Computed values

[HSE06] ordered KCaI2.5Br0.5 [Amm2, #38]: atomic volume = 39.9 Å³ per atom
[HSE06] Eu2PdPtGe6 [Amm2, #38]: atomic volume = 20.3 Å³ per atom
[r2SCAN] ordered Zr0.5Ti0.5B2 [P6/mmm, #191]: atomic volume = 9.4 Å³ per atom
[SOGGA] ordered Sn0.2Ge0.8 [R3m, #160], pressure: 6 GPa: atomic volume = 22.9 Å³ per atom